Computed values

crystal; symmetry; system; functional; distance between Ti and its nearest neighbor As in the +1 charge state [Å]; Δr(Ti) from the lattice site, q = +1 [Å]; distance between Ti and its nearest neighbor As in the -1 charge state [Å]; Δr(Ti) from the lattice site, q = -1 [Å]
luzonite Ga3AlAs4; P-43m; Ti on Ga's site, an ordered alloy; DD-RSH-CAM; 2.46; 0.02; 2.56; 0.01